First-principles data

tetragonal Hf$_3$Sb (space group I-4, tetragonal) by r²SCAN -> elastic shear modulus 57 GPa, Young's modulus 147 GPa
Rh4GeSb3 (space group Pm) by r²SCAN -> elastic shear modulus 66 GPa, Young's modulus 173 GPa